Relaxed structures from a DFT study of ZnEt2 adsorbed on hydroxylated α-Al2O3(1-102), with 4.1 terminal OH and 4.1 bridging OH per nm²

They can include metastable forms and reference structures, such as a clean host or a free molecule. Learned potentials proposed many of the starting structures, and made any amorphous part.

A slab (Al60C4H30O100Zn), relaxed in r2SCAN+rVV10 with the first 65 atoms held:
195
Lattice="10.7983 0 0 0.6738 11.2722 0 0 0 37" pbc="T T F"
H 9.309 0.597 5
H 5.128 2.852 5.002
H 0.938 5.106 5
H 7.551 7.364 5.001
H 3.372 9.616 5.002
O 9.184 0.006 5.743
O 5 2.26 5.744
O 0.815 4.515 5.743
O 7.428 6.771 5.744
O 3.245 9.024 5.744
H 6.199 1.309 6.363
H 2.016 3.564 6.362
H 8.631 5.818 6.363
H 4.444 8.073 6.362
H 11.059 10.328 6.363
O 6.59 0.655 7.027
O 2.405 2.909 7.026
O 9.019 5.164 7.027
O 4.834 7.418 7.027
O 0.65 9.673 7.026
O 1.938 0.255 7.116
O 8.552 2.51 7.116
O 4.368 4.764 7.116
O 10.981 7.018 7.116
O 6.796 9.273 7.116
Al 8.48 0.653 7.254
Al 4.296 2.907 7.255
Al 10.91 5.162 7.255
Al 6.725 7.416 7.255
Al 2.541 9.671 7.255
Al 1.013 1.689 7.575
Al 7.627 3.944 7.575
Al 3.443 6.198 7.575
Al 10.056 8.452 7.575
Al 5.872 10.707 7.576
O 10.252 0.896 8.113
O 4.387 1.123 8.067
O 6.068 3.151 8.114
O 0.202 3.378 8.067
O 1.883 5.405 8.114
O 6.816 5.633 8.067
O 8.497 7.659 8.114
O 2.631 7.887 8.067
O 4.312 9.914 8.114
O 9.245 10.141 8.067
Al 2.867 0.288 8.807
Al 9.481 2.543 8.807
Al 5.297 4.797 8.807
Al 1.112 7.052 8.807
Al 7.726 9.306 8.807
Al 6.195 1.466 8.877
Al 2.01 3.721 8.877
Al 8.624 5.976 8.878
Al 4.439 8.23 8.877
Al 11.053 10.484 8.877
O 7.992 1.322 9.22
O 1.819 1.793 9.235
O 3.807 3.576 9.22
O 8.433 4.047 9.235
O 10.421 5.831 9.22
O 4.249 6.301 9.235
O 6.236 8.085 9.22
O 10.862 8.556 9.235
O 2.051 10.34 9.22
O 6.678 10.811 9.236
O 10.098 2.156 10.536
O 5.909 4.413 10.536
O 1.722 6.662 10.541
O 8.342 8.917 10.537
O 4.155 11.169 10.537
O 5.492 1.724 10.554
O 1.307 3.977 10.561
O 7.921 6.231 10.556
O 3.735 8.482 10.558
O 10.352 10.738 10.557
Al 8.592 0.923 10.899
Al 1.107 2.059 10.93
Al 4.399 3.18 10.9
Al 7.72 4.319 10.928
Al 11.021 5.442 10.907
Al 3.525 6.572 10.928
Al 6.832 7.687 10.901
Al 10.155 8.82 10.932
Al 2.645 9.937 10.901
Al 5.963 11.074 10.93
O 7.1 0.093 11.626
O 1.231 0.346 11.609
O 2.91 2.349 11.632
O 7.847 2.606 11.608
O 9.528 4.606 11.631
O 3.657 4.86 11.611
O 5.339 6.863 11.636
O 10.275 7.111 11.617
O 1.158 9.109 11.633
O 6.088 9.362 11.614
Al 3.035 0.632 12.307
Al 6.356 1.773 12.327
Al 9.654 2.894 12.304
Al 2.163 4.032 12.343
Al 5.464 5.151 12.305
Al 8.791 6.279 12.346
Al 1.274 7.404 12.348
Al 4.599 8.53 12.348
Al 7.911 9.651 12.303
Al 11.211 10.784 12.344
O 4.848 0.545 12.694
O 9.452 0.977 12.676
O 0.66 2.799 12.71
O 5.265 3.231 12.674
O 7.276 5.053 12.699
O 1.083 5.485 12.702
O 3.089 7.313 12.712
O 7.693 7.733 12.678
O 9.716 9.551 12.707
O 3.509 9.984 12.685
O 2.318 0.903 13.994
O 6.95 1.378 14.011
O 8.943 3.157 14.001
O 2.768 3.627 14.024
O 4.743 5.425 13.996
O 9.38 5.886 14.034
O 0.604 7.654 14.045
O 7.182 9.914 13.985
O 1.018 10.399 14.02
O 5.183 8.131 14.054
Al 8.744 1.23 14.349
Al 4.577 3.477 14.347
Al 5.47 0.147 14.412
Al 1.26 2.386 14.429
Al 7.897 4.654 14.418
Al 0.41 5.805 14.409
Al 3.645 6.917 14.436
Al 6.997 7.997 14.352
Al 10.369 9.123 14.445
Al 2.799 10.23 14.364
O 4.702 1.801 15.121
O 6.384 3.824 15.142
O 7.103 6.312 15.117
O 4.621 10.605 15.127
O 9.542 10.833 15.106
O 10.543 1.577 15.173
O 0.509 4.066 15.17
O 2.199 6.05 15.213
O 8.798 8.329 15.16
O 2.949 8.575 15.194
Al 3.143 1.002 15.64
Al 5.569 5.492 15.633
Al 8.008 10.018 15.635
Al 9.737 3.265 15.664
Al 2.302 4.253 15.904
Al 4.727 8.836 15.937
Al 6.456 2.017 15.975
Al 8.859 6.551 15.96
Al 11.293 11.066 15.973
O 6.388 0.164 16.1
O 2.204 2.42 16.107
O 8.797 4.691 16.128
Al 1.449 7.802 16.063
O 11.185 9.24 16.112
O 8.337 2.049 16.23
O 4.199 4.265 16.172
O 10.736 6.535 16.224
O 4.59 6.912 16.16
O 6.603 8.791 16.188
O 2.417 11.062 16.211
H 4.603 3.611 16.847
H 8.741 1.383 16.878
H 11.015 5.902 16.913
H 6.999 8.137 16.859
H 2.822 10.447 16.882
O 9.94 0.456 17.493
O 5.638 2.583 17.463
O 1.887 4.89 17.546
O 8.155 7.201 17.478
O 4.165 9.442 17.516
Zn 3.433 6.375 17.855
H 1.829 8.974 18.029
C 1.828 7.886 18.135
H 4.829 9.881 18.052
H 7.968 6.612 18.21
H 10.474 11.129 18.227
H 6.098 2.831 18.265
H 1.916 4.238 18.252
H 5.666 5.334 18.526
H 10.468 7.799 18.464
H 2.694 7.843 18.826
C 0.592 7.477 18.951
C 4.782 5.644 19.112
H 0.53 6.394 19.085
H 3.958 3.63 19.336
H 5.152 6.444 19.764
C 4.299 4.463 19.958
H 0.609 7.922 19.95
H 5.071 4.06 20.625
H 3.458 4.753 20.594

A slab (Al60C4H30O100Zn), relaxed in r2SCAN+rVV10 with the first 65 atoms held:
195
Lattice="10.7983 0 0 0.6738 11.2722 0 0 0 37" pbc="T T F"
H 9.309 0.597 5
H 5.128 2.852 5.002
H 0.938 5.106 5
H 7.551 7.364 5.001
H 3.372 9.616 5.002
O 9.184 0.006 5.743
O 5 2.26 5.744
O 0.815 4.515 5.743
O 7.428 6.771 5.744
O 3.245 9.024 5.744
H 6.199 1.309 6.363
H 2.016 3.564 6.362
H 8.631 5.818 6.363
H 4.444 8.073 6.362
H 11.059 10.328 6.363
O 6.59 0.655 7.027
O 2.405 2.909 7.026
O 9.019 5.164 7.027
O 4.834 7.418 7.027
O 0.65 9.673 7.026
O 1.938 0.255 7.116
O 8.552 2.51 7.116
O 4.368 4.764 7.116
O 10.981 7.018 7.116
O 6.796 9.273 7.116
Al 8.48 0.653 7.254
Al 4.296 2.907 7.255
Al 10.91 5.162 7.255
Al 6.725 7.416 7.255
Al 2.541 9.671 7.255
Al 1.013 1.689 7.575
Al 7.627 3.944 7.575
Al 3.443 6.198 7.575
Al 10.056 8.452 7.575
Al 5.872 10.707 7.576
O 10.252 0.896 8.113
O 4.387 1.123 8.067
O 6.068 3.151 8.114
O 0.202 3.378 8.067
O 1.883 5.405 8.114
O 6.816 5.633 8.067
O 8.497 7.659 8.114
O 2.631 7.887 8.067
O 4.312 9.914 8.114
O 9.245 10.141 8.067
Al 2.867 0.288 8.807
Al 9.481 2.543 8.807
Al 5.297 4.797 8.807
Al 1.112 7.052 8.807
Al 7.726 9.306 8.807
Al 6.195 1.466 8.877
Al 2.01 3.721 8.877
Al 8.624 5.976 8.878
Al 4.439 8.23 8.877
Al 11.053 10.484 8.877
O 7.992 1.322 9.22
O 1.819 1.793 9.235
O 3.807 3.576 9.22
O 8.433 4.047 9.235
O 10.421 5.831 9.22
O 4.249 6.301 9.235
O 6.236 8.085 9.22
O 10.862 8.556 9.235
O 2.051 10.34 9.22
O 6.678 10.811 9.236
O 10.095 2.151 10.537
O 5.913 4.41 10.535
O 1.725 6.667 10.536
O 8.336 8.917 10.541
O 4.157 11.171 10.537
O 5.493 1.72 10.556
O 1.308 3.978 10.554
O 7.921 6.232 10.561
O 3.736 8.486 10.556
O 10.349 10.736 10.558
Al 8.585 0.918 10.901
Al 1.105 2.056 10.93
Al 4.407 3.177 10.898
Al 7.721 4.313 10.929
Al 11.013 5.434 10.899
Al 3.535 6.574 10.928
Al 6.836 7.697 10.907
Al 10.139 8.827 10.929
Al 2.648 9.943 10.901
Al 5.969 11.075 10.933
O 7.098 0.091 11.633
O 1.23 0.344 11.616
O 2.915 2.347 11.626
O 7.845 2.6 11.608
O 9.525 4.604 11.632
O 3.662 4.86 11.607
O 5.343 6.861 11.63
O 10.271 7.115 11.613
O 1.154 9.117 11.637
O 6.09 9.365 11.617
Al 3.051 0.634 12.306
Al 6.353 1.766 12.344
Al 9.65 2.885 12.305
Al 2.172 4.027 12.326
Al 5.47 5.149 12.302
Al 8.776 6.287 12.341
Al 1.28 7.406 12.306
Al 4.606 8.535 12.346
Al 7.888 9.659 12.348
Al 11.214 10.783 12.35
O 4.856 0.533 12.707
O 9.449 0.965 12.684
O 0.663 2.799 12.692
O 5.267 3.231 12.675
O 7.274 5.054 12.708
O 1.082 5.485 12.673
O 3.091 7.307 12.7
O 7.697 7.739 12.702
O 9.703 9.567 12.714
O 3.507 9.989 12.68
O 2.322 0.901 13.991
O 6.957 1.38 14.019
O 8.93 3.156 13.99
O 2.766 3.632 14.012
O 4.76 5.413 13.997
O 9.382 5.882 14.024
O 0.56 7.676 14.001
O 5.195 8.143 14.032
O 7.217 9.909 14.045
O 0.999 10.384 14.058
Al 4.561 3.485 14.349
Al 0.393 5.729 14.345
Al 5.509 0.104 14.445
Al 8.738 1.208 14.363
Al 1.283 2.406 14.414
Al 7.874 4.639 14.425
Al 3.713 6.908 14.418
Al 7.023 8.062 14.408
Al 10.26 9.17 14.44
Al 2.814 10.252 14.355
O 10.561 1.586 15.127
O 4.682 1.815 15.106
O 0.514 4.053 15.111
O 2.198 6.074 15.146
O 2.918 8.565 15.117
O 6.365 3.83 15.167
O 7.125 6.32 15.168
O 8.812 8.303 15.214
O 4.61 10.585 15.161
O 9.563 10.828 15.197
Al 3.147 1.006 15.64
Al 9.754 3.254 15.63
Al 1.387 7.745 15.64
Al 5.555 5.519 15.66
Al 8.915 6.507 15.897
Al 11.341 11.089 15.941
Al 6.435 2.049 15.969
Al 2.283 4.286 15.97
Al 4.673 8.803 15.959
O 6.325 0.223 16.111
O 2.203 2.429 16.114
O 8.822 4.674 16.107
O 4.616 6.945 16.121
Al 8.062 10.059 16.069
O 8.356 2.044 16.207
O 4.165 4.297 16.208
O 10.81 6.52 16.176
O 6.55 8.79 16.222
O 11.205 9.163 16.166
O 2.418 11.049 16.197
H 8.759 1.435 16.883
H 4.563 3.641 16.869
H 0.401 5.877 16.859
H 6.825 8.159 16.913
H 2.822 10.39 16.861
O 10.086 0.428 17.509
O 5.761 2.712 17.491
O 1.564 4.943 17.467
O 8.508 7.142 17.544
O 3.97 9.455 17.475
Zn 10.034 8.614 17.871
H 8.418 11.231 18.038
H 10.74 0.756 18.128
C 8.423 10.142 18.139
H 5.621 2.113 18.225
H 8.521 6.487 18.246
H 3.774 8.868 18.207
H 1.546 4.455 18.288
H 6.265 10.046 18.466
H 1.384 7.474 18.66
H 9.291 10.098 18.827
C 7.188 9.726 18.952
H 7.129 8.642 19.082
H 1.749 9.955 19.107
C 0.625 8.083 19.177
C 1.303 9.282 19.846
H 11.015 7.415 19.944
H 7.201 10.165 19.954
H 11.386 9.881 20.418
H 2.101 8.993 20.542

A slab (Al60C4H30O100Zn), relaxed in r2SCAN+rVV10 with the first 65 atoms held:
195
Lattice="10.7983 0 0 0.6738 11.2722 0 0 0 37" pbc="T T F"
H 9.309 0.597 5
H 5.128 2.852 5.002
H 0.938 5.106 5
H 7.551 7.364 5.001
H 3.372 9.616 5.002
O 9.184 0.006 5.743
O 5 2.26 5.744
O 0.815 4.515 5.743
O 7.428 6.771 5.744
O 3.245 9.024 5.744
H 6.199 1.309 6.363
H 2.016 3.564 6.362
H 8.631 5.818 6.363
H 4.444 8.073 6.362
H 11.059 10.328 6.363
O 6.59 0.655 7.027
O 2.405 2.909 7.026
O 9.019 5.164 7.027
O 4.834 7.418 7.027
O 0.65 9.673 7.026
O 1.938 0.255 7.116
O 8.552 2.51 7.116
O 4.368 4.764 7.116
O 10.981 7.018 7.116
O 6.796 9.273 7.116
Al 8.48 0.653 7.254
Al 4.296 2.907 7.255
Al 10.91 5.162 7.255
Al 6.725 7.416 7.255
Al 2.541 9.671 7.255
Al 1.013 1.689 7.575
Al 7.627 3.944 7.575
Al 3.443 6.198 7.575
Al 10.056 8.452 7.575
Al 5.872 10.707 7.576
O 10.252 0.896 8.113
O 4.387 1.123 8.067
O 6.068 3.151 8.114
O 0.202 3.378 8.067
O 1.883 5.405 8.114
O 6.816 5.633 8.067
O 8.497 7.659 8.114
O 2.631 7.887 8.067
O 4.312 9.914 8.114
O 9.245 10.141 8.067
Al 2.867 0.288 8.807
Al 9.481 2.543 8.807
Al 5.297 4.797 8.807
Al 1.112 7.052 8.807
Al 7.726 9.306 8.807
Al 6.195 1.466 8.877
Al 2.01 3.721 8.877
Al 8.624 5.976 8.878
Al 4.439 8.23 8.877
Al 11.053 10.484 8.877
O 7.992 1.322 9.22
O 1.819 1.793 9.235
O 3.807 3.576 9.22
O 8.433 4.047 9.235
O 10.421 5.831 9.22
O 4.249 6.301 9.235
O 6.236 8.085 9.22
O 10.862 8.556 9.235
O 2.051 10.34 9.22
O 6.678 10.811 9.236
O 10.097 2.153 10.537
O 5.911 4.405 10.536
O 1.728 6.666 10.535
O 8.337 8.922 10.539
O 4.153 11.171 10.541
O 5.492 1.717 10.558
O 1.309 3.976 10.555
O 7.921 6.234 10.556
O 3.737 8.487 10.56
O 10.349 10.739 10.557
Al 8.587 0.924 10.901
Al 1.111 2.057 10.932
Al 4.402 3.172 10.9
Al 7.719 4.31 10.93
Al 11.019 5.432 10.898
Al 3.536 6.567 10.928
Al 6.83 7.692 10.901
Al 10.146 8.829 10.928
Al 2.652 9.951 10.906
Al 5.957 11.081 10.93
O 7.095 0.098 11.64
O 1.233 0.347 11.618
O 2.914 2.345 11.63
O 7.843 2.598 11.615
O 9.528 4.602 11.625
O 3.661 4.854 11.606
O 5.342 6.859 11.632
O 10.274 7.115 11.606
O 1.157 9.116 11.632
O 6.089 9.37 11.618
Al 3.034 0.642 12.344
Al 9.663 2.888 12.305
Al 2.168 4.022 12.338
Al 5.466 5.14 12.303
Al 8.784 6.283 12.327
Al 1.283 7.404 12.302
Al 4.594 8.539 12.342
Al 7.893 9.661 12.317
Al 11.219 10.789 12.346
Al 6.356 1.764 12.353
O 4.848 0.546 12.714
O 9.445 0.969 12.678
O 0.672 2.789 12.701
O 5.266 3.218 12.682
O 7.277 5.053 12.691
O 1.081 5.486 12.674
O 3.09 7.305 12.703
O 7.697 7.743 12.68
O 9.703 9.562 12.708
O 3.515 9.993 12.699
O 2.366 0.891 14.044
O 8.932 3.155 13.986
O 2.771 3.633 14.013
O 4.747 5.407 13.988
O 9.377 5.89 14.009
O 0.569 7.669 13.996
O 5.2 8.135 14.025
O 7.181 9.933 14.024
O 1.01 10.402 14.032
O 6.939 1.359 14.064
Al 0.372 5.741 14.348
Al 5.412 0.156 14.443
Al 8.755 1.232 14.357
Al 1.323 2.363 14.435
Al 4.552 3.461 14.359
Al 7.896 4.66 14.414
Al 3.685 6.882 14.418
Al 7.01 7.987 14.356
Al 10.32 9.165 14.429
Al 2.838 10.31 14.399
O 10.555 1.57 15.137
O 6.372 3.833 15.128
O 0.498 4.071 15.101
O 7.122 6.305 15.11
O 2.937 8.567 15.141
O 9.534 10.821 15.135
O 4.704 1.806 15.183
O 2.176 6.082 15.163
O 8.806 8.329 15.17
O 4.638 10.554 15.211
Al 9.762 3.26 15.634
Al 5.568 5.501 15.636
Al 1.37 7.775 15.656
Al 8.001 10.006 15.68
Al 4.716 8.747 15.879
Al 11.31 11.067 15.941
Al 3.198 1.039 16.027
Al 6.488 2.085 15.956
Al 2.248 4.303 15.964
Al 8.892 6.534 15.976
O 2.139 2.475 16.104
O 8.82 4.682 16.104
O 4.629 6.92 16.102
O 11.238 9.205 16.122
O 6.339 0.157 16.205
O 8.369 2.023 16.186
O 4.163 4.295 16.198
O 10.777 6.554 16.209
O 6.609 8.775 16.2
O 2.385 11.037 16.206
H 8.787 1.387 16.856
H 4.569 3.691 16.88
H 0.376 5.899 16.869
H 6.995 8.116 16.869
H 2.667 10.396 16.89
O 10.018 0.498 17.463
O 5.952 2.833 17.48
O 1.576 4.962 17.489
O 8.161 7.156 17.483
O 4.2 9.371 17.503
Zn 5.727 10.82 17.835
H 8.655 9.704 17.927
H 3.577 2.229 17.973
C 3.576 1.148 18.13
H 1.42 4.357 18.215
H 8.03 6.557 18.219
H 4.221 8.724 18.212
H 10.535 11.181 18.201
H 6.034 2.413 18.334
H 1.414 1.071 18.415
H 4.423 1.099 18.842
H 8.651 11.229 18.827
C 2.323 0.772 18.936
C 8.378 10.174 18.89
H 2.934 10.967 19.112
C 6.899 10.018 19.215
H 6.654 8.953 19.311
H 9.049 9.687 19.609
H 2.319 1.257 19.917
H 6.704 10.455 20.2

A slab (Al60C4H30O100Zn), relaxed in r2SCAN+rVV10 with the first 65 atoms held:
195
Lattice="10.7983 0 0 0.6738 11.2722 0 0 0 37" pbc="T T F"
H 9.309 0.597 5
H 5.128 2.852 5.002
H 0.938 5.106 5
H 7.551 7.364 5.001
H 3.372 9.616 5.002
O 9.184 0.006 5.743
O 5 2.26 5.744
O 0.815 4.515 5.743
O 7.428 6.771 5.744
O 3.245 9.024 5.744
H 6.199 1.309 6.363
H 2.016 3.564 6.362
H 8.631 5.818 6.363
H 4.444 8.073 6.362
H 11.059 10.328 6.363
O 6.59 0.655 7.027
O 2.405 2.909 7.026
O 9.019 5.164 7.027
O 4.834 7.418 7.027
O 0.65 9.673 7.026
O 1.938 0.255 7.116
O 8.552 2.51 7.116
O 4.368 4.764 7.116
O 10.981 7.018 7.116
O 6.796 9.273 7.116
Al 8.48 0.653 7.254
Al 4.296 2.907 7.255
Al 10.91 5.162 7.255
Al 6.725 7.416 7.255
Al 2.541 9.671 7.255
Al 1.013 1.689 7.575
Al 7.627 3.944 7.575
Al 3.443 6.198 7.575
Al 10.056 8.452 7.575
Al 5.872 10.707 7.576
O 10.252 0.896 8.113
O 4.387 1.123 8.067
O 6.068 3.151 8.114
O 0.202 3.378 8.067
O 1.883 5.405 8.114
O 6.816 5.633 8.067
O 8.497 7.659 8.114
O 2.631 7.887 8.067
O 4.312 9.914 8.114
O 9.245 10.141 8.067
Al 2.867 0.288 8.807
Al 9.481 2.543 8.807
Al 5.297 4.797 8.807
Al 1.112 7.052 8.807
Al 7.726 9.306 8.807
Al 6.195 1.466 8.877
Al 2.01 3.721 8.877
Al 8.624 5.976 8.878
Al 4.439 8.23 8.877
Al 11.053 10.484 8.877
O 7.992 1.322 9.22
O 1.819 1.793 9.235
O 3.807 3.576 9.22
O 8.433 4.047 9.235
O 10.421 5.831 9.22
O 4.249 6.301 9.235
O 6.236 8.085 9.22
O 10.862 8.556 9.235
O 2.051 10.34 9.22
O 6.678 10.811 9.236
O 10.097 2.153 10.537
O 5.911 4.405 10.536
O 1.728 6.666 10.535
O 8.337 8.922 10.539
O 4.153 11.171 10.541
O 5.492 1.717 10.558
O 1.309 3.976 10.555
O 7.921 6.234 10.556
O 3.737 8.487 10.56
O 10.349 10.739 10.557
Al 8.587 0.924 10.901
Al 1.111 2.057 10.932
Al 4.402 3.172 10.9
Al 7.719 4.31 10.93
Al 11.019 5.433 10.898
Al 3.536 6.568 10.928
Al 6.83 7.692 10.901
Al 10.146 8.828 10.928
Al 2.652 9.951 10.906
Al 5.957 11.081 10.93
O 7.095 0.098 11.64
O 1.232 0.347 11.618
O 2.914 2.345 11.63
O 7.842 2.598 11.615
O 9.528 4.602 11.625
O 3.661 4.854 11.606
O 5.341 6.859 11.632
O 10.274 7.115 11.606
O 1.157 9.116 11.632
O 6.089 9.37 11.619
Al 3.034 0.641 12.344
Al 9.663 2.888 12.305
Al 2.168 4.022 12.338
Al 5.466 5.14 12.303
Al 8.784 6.283 12.327
Al 1.283 7.404 12.302
Al 4.594 8.539 12.342
Al 7.893 9.661 12.318
Al 11.218 10.789 12.346
Al 6.356 1.764 12.352
O 4.848 0.546 12.714
O 9.445 0.969 12.678
O 0.671 2.789 12.701
O 5.265 3.218 12.682
O 7.276 5.053 12.691
O 1.081 5.487 12.674
O 3.09 7.305 12.703
O 7.697 7.743 12.68
O 9.703 9.562 12.708
O 3.514 9.993 12.699
O 2.366 0.891 14.044
O 8.932 3.155 13.986
O 2.771 3.634 14.012
O 4.747 5.406 13.987
O 9.377 5.89 14.009
O 0.569 7.669 13.997
O 5.2 8.135 14.025
O 7.181 9.933 14.024
O 1.01 10.402 14.032
O 6.939 1.359 14.064
Al 0.372 5.741 14.348
Al 5.412 0.156 14.443
Al 8.755 1.232 14.357
Al 1.322 2.363 14.434
Al 4.551 3.461 14.359
Al 7.896 4.66 14.414
Al 3.685 6.882 14.418
Al 7.01 7.987 14.356
Al 10.32 9.165 14.429
Al 2.838 10.309 14.398
O 10.555 1.57 15.137
O 6.372 3.833 15.128
O 0.498 4.071 15.101
O 7.122 6.305 15.11
O 2.936 8.567 15.14
O 9.533 10.821 15.135
O 4.704 1.806 15.182
O 2.176 6.082 15.163
O 8.805 8.329 15.171
O 4.638 10.554 15.211
Al 9.762 3.26 15.634
Al 5.568 5.501 15.636
Al 1.37 7.775 15.656
Al 8.001 10.006 15.682
Al 4.715 8.747 15.879
Al 11.31 11.067 15.941
Al 3.198 1.039 16.026
Al 6.487 2.086 15.955
Al 2.248 4.302 15.964
Al 8.892 6.534 15.977
O 2.139 2.475 16.103
O 8.82 4.682 16.104
O 4.628 6.92 16.102
O 11.238 9.205 16.122
O 6.338 0.158 16.205
O 8.368 2.024 16.186
O 4.163 4.294 16.197
O 10.776 6.554 16.209
O 6.609 8.776 16.2
O 2.385 11.037 16.205
H 8.786 1.388 16.856
H 4.571 3.69 16.879
H 0.375 5.899 16.869
H 6.994 8.116 16.869
H 2.666 10.396 16.89
O 10.02 0.499 17.463
O 5.951 2.835 17.478
O 1.576 4.962 17.489
O 8.16 7.154 17.485
O 4.198 9.37 17.503
Zn 5.725 10.819 17.832
H 8.653 9.696 17.918
H 3.577 2.229 17.971
C 3.574 1.148 18.13
H 1.421 4.356 18.215
H 8.023 6.55 18.214
H 4.22 8.723 18.212
H 10.538 11.182 18.202
H 6.021 2.41 18.331
H 1.411 1.076 18.41
H 4.419 1.096 18.844
H 8.646 11.232 18.8
C 2.319 0.775 18.933
C 8.378 10.177 18.875
H 2.926 10.97 19.108
C 6.901 10.018 19.209
H 6.659 8.954 19.31
H 9.054 9.701 19.598
H 2.313 1.26 19.914
H 6.712 10.459 20.194
